{"formula": "monoclinic Ba5CrN5", "sg": "C2/m, #12", "case": "(110) surface plane, top layer N, then Ba and Ba", "xc": "r2SCAN+rVV10", "scalar surface stress ½ Tr f (positive if tensile) [N/m]": 0.3}
{"formula": "orthorhombic silver copper sulfide (AgCuS)", "sg": "Pnma, #62", "case": "samarium incorporated on the silver sublattice, growth conditions giving the lowest defect formation energy", "xc": "r2SCAN with HSE06 band edges", "remark": "further charges may be stable", "defect formation energy at mid-gap [eV]": 3.14}